Simulation summary

Ge(100)-(2×1), with one H on each dimer atom, N atom (in C4H13N2Si; bonded to 2 C and Si; one of 2 alike) of the adsorbed product of the step Ge-H* + SiH(NMe2)3 → Ge-SiH(NMe2)2* + HNMe2, coverage 0.78 per nm² by r2SCAN+rVV10 (remark: the product may have lower forms) → N-C bond distance 1.45 Å, N-Si bond distance 1.72 Å, height along the surface normal, measured from the adsorbate-free slab's topmost heavy atom 2.7 Å
alpha-Al2O3, substitutional C impurity at the O site neighboring a substitutional N impurity at the O site, q = +1, point group C1 by RPBE at r2SCAN's lattice (remark: the ground state's spin is unsure) → nitrogen–carbon bond distance in the defect center 1.388 Å
Mo(110), with half a layer of O in threefold hollows (2×1), N atom (bonded to 2 C and Si) of intact adsorbed SiH3(NMe2), coverage 0.89 per nm² by r2SCAN+rVV10 (remark: at best metastable, as a reacted form is lower) → N-C bond distance 1.46 Å, N-Si bond distance 1.69 Å, height along the surface normal, measured from the adsorbate-free slab's topmost heavy atom 2.8 Å
clean GaN(10-10), N atom (bonded to 2 C and Sn, and to Ga of the surface; one of 2 alike) of intact adsorbed Sn(NMe2)4, adsorbate coverage of 1.01 per nm² by r2SCAN+rVV10 → N-C bond distance 1.47 Å, N-Sn bond distance 2.39 Å, length of the N-Ga bond to the substrate 1.96 Å, height along the surface normal, measured from the adsorbate-free slab's topmost heavy atom 1.9 Å
bare Ru(0001) surface, N atom (bonded to C and W, and to 2 Ru of the surface) of intact adsorbed W(NtBu)2(NMe2)2, adsorbate coverage of 0.63 per nm² by r2SCAN+rVV10 (remark: partly dissociated, with a bond stretched by over 18%; at best metastable, as a reacted form is lower) → N-C bond distance 1.50 Å, N-W bond distance 2.08 Å, min. N-Ru bond length (to surface) 2.15 Å, max. N-Ru bond length (adsorbate-substrate) 2.28 Å, height along the surface normal, measured from the adsorbate-free slab's topmost heavy atom 1.9 Å
clean Si(100)-p(2×2) surface with asymmetric dimers, N atom (in C4H10N; bonded to 2 C, and to Si of the surface) of reacted SiH2(NEt2)2 (split into C4H12NSi (on Si) and C4H10N (on Si)), adsorbate coverage of 0.42 per nm² by r2SCAN+rVV10 (remark: other products may be lower) → N-C bond distance 1.46 Å, length of the N-Si bond to the substrate 1.74 Å, height along the surface normal, measured from the adsorbate-free slab's topmost heavy atom 1.4 Å
β-Ga2O3 (010) surface without adsorbates, N atom (in C4H12N2Si; bonded to 2 C and Si) of reacted SiH(NMe2)3 (split into C4H12N2Si (on Ga and O), H (on Ga) and C2H6N (on Ga)), adsorbate coverage of 0.73 per nm² by r2SCAN+rVV10 (remark: the surface is metastable, as it has a lower form; other products may be lower) → N-C bond distance 1.46 Å, N-Si bond distance 1.69 Å, height along the surface normal, measured from the adsorbate-free slab's topmost heavy atom 2.7 Å
dried a-SiO2 with strained, exposed Si atoms and 1.4 free OH groups per nm², N atom (bonded to 2 C and Zr) of intact adsorbed ZrCp(NMe2)3, adsorbate coverage of 0.69 per nm² by r2SCAN+rVV10 (remark: one small patch, and a learned potential made the glass; the surface is metastable, as it has a lower form; partly dissociated, with a bond stretched by over 18%; at best metastable, as a reacted form is lower) → N-C bond distance 1.45 Å, N-Zr bond distance 2.04 Å, height along the surface normal, measured from the adsorbate-free slab's topmost heavy atom 2.5 Å
hydroxyl-terminated monoclinic HfO2 (-111) (terminal OH: 2.3 nm⁻², bridging OH: 2.3 nm⁻², H2O: 2.3 nm⁻²), N atom (bonded to 2 C, and to Hf of the surface) of intact adsorbed pyridine, adsorbate coverage of 0.76 per nm² by r2SCAN+rVV10 → N-C bond distance 1.34 Å, length of the N-Hf bond to the substrate 2.48 Å, height along the surface normal, measured from the adsorbate-free slab's topmost heavy atom 0.5 Å
hydroxylated hexagonal La2O3(0001) with a surface OH concentration of 10.0 × 10¹⁴ cm⁻², N atom (in C4H13HfN2O; bonded to 2 C and Hf; accepting an H bond from O; one of 2 alike) of the adsorbed product of the step O-Hf(NMe2)3* + H2O → O-Hf(NMe2)2(OH)* + HNMe2 (earlier: Hf(NMe2)4 binds at O-H and loses NMe2 as HNMe2), adsorbate coverage of 0.83 per nm² by r2SCAN+rVV10 (remark: one of several forms of this termination; the surface is metastable, as it has a lower form; the product may have lower forms) → N-C bond distance 1.45 Å, N-Hf bond distance 2.17 Å, H···A distance as acceptor A in O–H···A 2.02 Å, height along the surface normal, measured from the adsorbate-free slab's topmost heavy atom 1.7 Å